alpha-B (R-3m) (at 7.5 GPa) was studied in DD-RSH-CAM, where its calculated band-gap energy equals 1.9 eV. Experiment gives B (phase not stated) at ambient pressure a band gap of 1.55 eV (298 K). Al2NP (Pmn21) (at 6 GPa) was studied in HSE06, where its calculated band-gap energy equals 1.0 eV. Within revTPSS, tetragonal BaMg₂P₂ (I4/mmm, No. 139) is found to have a calculated band-gap energy of 0.7 eV. tetragonal InMo₃ (P4/mmm, No. 123) (with the lattice vectors of Ta₃In) was studied in LDA, where its calculated band-gap energy equals 0.0 eV. Li4OBr2 (I4/mmm) (+2.25% uniaxial strain along [110], other dimensions held) was studied in PBEsol, where its calculated band-gap energy equals 4.4 eV. orthorhombic Cu₂S₂SiTe (Imm2, No. 44) was studied in HSE06, where its calculated band-gap energy equals 1.6 eV. Cu2InGaSe4 (I-4) (+2% uniaxial strain along [110]) was studied in HSE06, where its calculated band-gap energy equals 1.1 eV. Within HSEsol, tetragonal CsP₃Zn₄ (P4/mmm, No. 123) (uniaxial strain ∥ [001]: +2.4%) is found to have a calculated band-gap energy of 0.9 eV.